| crystal | space group | method | result |
|---|---|---|---|
| Be₄Al₃Si₅C₇N₃ | R3m | r2SCAN+rVV10 | heat of formation -0.64 eV per atom |
| Fe₃Rh₂TeSe₁₂ | P2/m | r2SCAN meta-GGA | incompressibility 80 GPa |